vdW-DF-C09 predicts that the (11-20) surface of ScAlO3 (space group R3c) (10.1 Å film) (remark: doubtful: it includes the strain energy of another functional's geometry) has a surface energy of 2.0 J/m². r2SCAN meta-GGA predicts that the Ga2Al2GeO8 (001) surface (space group C2/m) (slab thickness = 15.2 Å) has a surface energy of 1.6 J/m². DFT (PBE) gives the (11-20) surface of Ge3C (space group P3m1) (3.6 Å film) (remark: doubtful: it includes the strain energy of another functional's geometry) a surface energy of 0.3 J/m². DFT (PBE) predicts that the HfNbCN (11-20) surface (space group R3m) (slab thickness = 4.8 Å) (remark: doubtful: it includes the strain energy of another functional's geometry) has a surface energy of 3.0 J/m². PBE+D3(BJ) predicts that the ordered In0.8Ga0.2P (11-20) surface (space group R3m) (slab thickness = 6.2 Å) (remark: doubtful: it includes the strain energy of another functional's geometry) has a surface energy of 0.8 J/m². DFT (PBEsol) gives the GeSiN2O (100) surface (space group P21) (slab thickness = 19.2 Å) a surface energy of 1.7 J/m². AM05 gives the rutile TiO2 (101) surface (space group P42/mnm) (slab thickness = 7.4 Å) (remark: doubtful: it includes the strain energy of another functional's geometry) a surface energy of 1.2 J/m². Measurements on TiO2 (rutile, P42/mnm) find a mean surface energy of 2.2 J/m² (calorimetry). r2SCAN meta-GGA gives the (010) surface of GeSiP2 (space group Cm) (8.6 Å film) (remark: doubtful: it includes the strain energy of another functional's geometry) a surface energy of 0.8 J/m².